compound	case	method	remark	infrared intensity (per cell, field normal to the surface) [km/mol]
α-cristobalite SiO2(101) with 4.9 single silanols per nm²	band of the umbrella of CH3 bonded to N (mixed with the antisymmetric deformation of CH3 bonded to N; 6 modes per cell) at the reacting site after the step Zr-O-H* + Hf(NMe2)4 → Zr-O-Hf(NMe2)3* + HNMe2 (earlier: ZrCl4 binds at O-H and loses Cl as HCl, then H2O replaces the grafted group's Cl with OH, releasing HCl (three times)), 1.6 nm² cell	r²SCAN+rVV10	not checked against measurements; the product may have lower forms	4.2